formula & space group & method & net moment [μB per atom] \\
\hline
LiMgVO$_{4}$ & Cmcm, #63 & PBE+U & 0.00 \\